Simulation summary

| compound | space group | case | method | result |
|---|---|---|---|---|
| Co4NiSi10 | P-1 | - | LDA | density of states within about 0.4 eV of the Fermi level 0.292 states/eV per atom |
| rock-salt HfC | Fm-3m | (001) surface, 4.7 Å film | PBE | mean distance to the nearest neighbour 2.220 Å; distance between the film's outermost nuclei 2.249 Å; shortest distance between two atoms 2.220 Å |
| PbIBr | - | ultrathin sheet | HSE06 | ionization energy 6.87 eV |
| In2GaAlSb4 | Pmm2 | - | r2SCAN | elastic Debye temperature 236.0 K |